We ran PBEsol on HSE06 geometries on the oxygen–germanium complex (O<sub>i</sub>–Ge<sub>Y</sub>) in cubic O<sub>3</sub>Y<sub>2</sub> (No. 206) (charge 0, spin 1/2, on the Y site with 6 O at a mean 2.28 Å, about C1 symmetry, nucleus: O with 1 Ge at 1.81 Å and 3 Y at 2.33 to 2.44 Å, 4.92 Å from the atom with the most spin) (remark: this charge is never the stable one) and found that its a<sub>iso</sub>(¹⁷O) is -5.02 MHz, its uniaxial hyperfine constant b of the oxygen-17 nucleus (A∥ = a + 2b) is -4.12 MHz, its ¹⁷O nuclear quadrupole coupling e²Qq/h is -4.63 MHz and its N↑ − N↓ in the atom's Voronoi cell is 0.024 electrons. We ran DD-PBE0 on HSE06 geometries on the zinc–gallium complex (Zn<sub>Al</sub>–Ga<sub>Al</sub>) in α-Al<sub>2</sub>O<sub>3</sub> (charge +1, spin 1, about C1 symmetry, nucleus: O with 2 Al at 1.85 to 1.94 Å, 1 Zn at 1.92 Å and 1 Ga at 2.08 Å, 2.86 Å from the atom with the most spin) (remark: HSE06, which gave the structure, may spread the hole too far) and found that its a<sub>iso</sub>(¹⁷O) is -12.9 MHz, its uniaxial hyperfine constant b of the oxygen-17 nucleus (A∥ = a + 2b) is -16.7 MHz, its ¹⁷O nuclear quadrupole coupling e²Qq/h is -5.45 MHz and its N↑ − N↓ in the atom's Voronoi cell is 0.200 electrons. We ran PBEsol on HSE06 geometries on Ca on Zr's site next to Ta on Zr's site in monoclinic ZrO2 (P21/c) (charge -2, spin 1/2, about C1 symmetry, nucleus: O with 1 Ta at 2.03 Å and 2 Zr at 2.08 to 2.14 Å, 2.03 Å from the atom with the most spin) and found that its a<sub>iso</sub>(¹⁷O) is 3.21 MHz, its uniaxial hyperfine constant b of the oxygen-17 nucleus (A∥ = a + 2b) is -2.06 MHz, its ¹⁷O nuclear quadrupole coupling e²Qq/h is -1.55 MHz and its N↑ − N↓ in the atom's Voronoi cell is 0.031 electrons. When Ba on Hf's site next to Ta on Hf's site in monoclinic HfO2 (P21/c) (charge -2, spin 1/2, about C1 symmetry, nucleus: O with 1 Ta at 2.06 Å and 2 Hf at 2.08 to 2.14 Å, 2.06 Å from the atom with the most spin) is calculated with PBEsol on HSE06 geometries, the a<sub>iso</sub>(¹⁷O) is 3.52 MHz, the uniaxial hyperfine constant b of the oxygen-17 nucleus (A∥ = a + 2b) is -3.05 MHz, the ¹⁷O nuclear quadrupole coupling e²Qq/h is 1.77 MHz and the N↑ − N↓ in the atom's Voronoi cell is 0.037 electrons. When Al on Ge's site next to a vacancy of O in α-quartz GeO2 (P3121) (charge 0, spin 1/2, about C1 symmetry, nucleus: O with 2 Ge at 1.74 Å, 4.43 Å from the atom with the most spin) is calculated with HSE06, the a<sub>iso</sub>(¹⁷O) is -7.62 MHz, the uniaxial hyperfine constant b of the oxygen-17 nucleus (A∥ = a + 2b) is -1.03 MHz, the ¹⁷O nuclear quadrupole coupling e²Qq/h is -7.64 MHz, the electric field gradient asymmetry parameter is 0.56, the N↑ − N↓ in the atom's Voronoi cell is 0.006 electrons and the s-orbital spin population in the atom's PAW sphere is 0.001 electrons. We ran PBEsol on HSE06 geometries on the yttrium–lanthanum complex (Y<sub>Zr</sub>–La<sub>Zr</sub>) in HfO<sub>4</sub>Zr (No. 7) (polar orthorhombic phase, Hf and Zr in alternate (001) planes, charge -1, spin 1/2, about C1 symmetry, nucleus: O with 1 O at 2.12 Å, 2 Hf at 2.18 to 2.26 Å, 1 Zr at 2.21 Å and 1 Y at 2.38 Å, 2.12 Å from the atom with the most spin) (remark: this charge is never the stable one) and found that its a<sub>iso</sub>(¹⁷O) is -49.2 MHz, its uniaxial hyperfine constant b of the oxygen-17 nucleus (A∥ = a + 2b) is -54.6 MHz, its ¹⁷O nuclear quadrupole coupling e²Qq/h is -5.39 MHz and its N↑ − N↓ in the atom's Voronoi cell is 0.347 electrons. When a nickel dopant on a titanium site in anatase O<sub>2</sub>Ti (charge -2, spin 1, about D2d symmetry, nucleus: O with 2 Ti at 1.86 to 1.87 Å and 1 Ni at 2.09 Å, 2.09 Å from the atom with the most spin, mean of 2 alike) is calculated with DD-PBE0 on HSE06 geometries, the a<sub>iso</sub>(¹⁷O) is -18.3 MHz, the uniaxial hyperfine constant b of the oxygen-17 nucleus (A∥ = a + 2b) is -4.92 MHz, the ¹⁷O nuclear quadrupole coupling e²Qq/h is 1.51 MHz and the N↑ − N↓ in the atom's Voronoi cell is 0.050 electrons. We ran DD-PBE0 on HSE06 geometries on the titanium–calcium complex (Ti<sub>Ga</sub>–Ca<sub>Ga</sub>) in β-Ga<sub>2</sub>O<sub>3</sub> (charge +1, spin 1/2, on the Ga site with 6 O at a mean 2.00 Å and the Ga site with 6 O at a mean 2.00 Å, about C1 symmetry, nucleus: O with 2 Ga at 1.91 to 2.07 Å and 1 Ca at 2.30 Å, with the most spin) and found that its a<sub>iso</sub>(¹⁷O) is -56.4 MHz, its uniaxial hyperfine constant b of the oxygen-17 nucleus (A∥ = a + 2b) is -128 MHz, its ¹⁷O nuclear quadrupole coupling e²Qq/h is -14.4 MHz and its N↑ − N↓ in the atom's Voronoi cell is 0.862 electrons. We ran HSE06 on the hydrogen–aluminum complex (H<sub>i</sub>–Al<sub>Mg</sub>) in MgO (charge +1, spin 1/2, about Cs symmetry, nucleus: O with 1 H at 1.97 Å and 6 Mg at 2.06 to 2.18 Å, 1.97 Å from the atom with the most spin) (remark: this charge is never the stable one) and found that its a<sub>iso</sub>(¹⁷O) is -68.5 MHz, its uniaxial hyperfine constant b of the oxygen-17 nucleus (A∥ = a + 2b) is -16.5 MHz, its ¹⁷O nuclear quadrupole coupling e²Qq/h is -0.35 MHz, its electric field gradient asymmetry parameter is 0.06, its N↑ − N↓ in the atom's Voronoi cell is 0.097 electrons and its s-orbital spin population in the atom's PAW sphere is 0.008 electrons. We ran HSE06 on the fluorine–fluorine complex (F<sub>O</sub>–F<sub>O</sub>) in tetragonal O<sub>4</sub>SiZr (No. 141) (charge +1, spin 1/2, about C2 symmetry, nucleus: O with 1 Si at 1.63 Å and 2 Zr at 2.13 to 2.26 Å, 4.35 Å from the atom with the most spin, mean of 2 alike) (remark: this charge is never the stable one) and found that its a<sub>iso</sub>(¹⁷O) is -1.33 MHz, its uniaxial hyperfine constant b of the oxygen-17 nucleus (A∥ = a + 2b) is -0.16 MHz, its ¹⁷O nuclear quadrupole coupling e²Qq/h is -2.75 MHz, its electric field gradient asymmetry parameter is 0.84 and its N↑ − N↓ in the atom's Voronoi cell is 0.001 electrons. When the phosphorus–carbon complex (P<sub>Si</sub>–C<sub>N</sub>) in orthorhombic N<sub>2</sub>OSi<sub>2</sub> (No. 36) (charge +1, spin 1/2, about C1 symmetry, nucleus: O with 2 Si at 1.62 to 1.63 Å, 2.82 Å from the atom with the most spin) is calculated with DD-PBE0 on HSE06 geometries, the a<sub>iso</sub>(¹⁷O) is -5.62 MHz, the uniaxial hyperfine constant b of the oxygen-17 nucleus (A∥ = a + 2b) is -3.42 MHz, the ¹⁷O nuclear quadrupole coupling e²Qq/h is -5.36 MHz and the N↑ − N↓ in the atom's Voronoi cell is 0.019 electrons.